{"formula": "diffusion of the interstitial H along the coincidence interface of IrAl(110) with O-terminated α-quartz SiO2(0001)", "case": "matched at 10:6 surface cells, rotated by 0°, SiO2 strained by 1.4% and -0.6%", "xc": "RPBE", "remark": "the same calculation in r2SCAN missed its lab check; an idealized interface", "defect formation energy at the boundary minus that of the same defect in bulk IrAl [eV]": -2.37}
{"formula": "migration of the complex of substitutional Cu and a vacancy on Al sites along the Σ3 (112) symmetric tilt grain boundary about [11̄0] in CsCl-structured IrAl", "xc": "r2SCAN", "remark": "not checked against measurements", "defect formation energy at the boundary minus that of the same defect in bulk IrAl [eV]": 0.53}